the B2 YAl (110) surface (10.1 Å thick) was studied in PBEsol, where its density of states within about 0.2 eV of the Fermi level equals 0.593 states/eV per atom.
Within HSE12, the Al1 Cu1 (010) surface in P21/m (6.0 Å thick) is found to have a density of states within about 0.2 eV of the Fermi level of 0.254 states/eV per atom.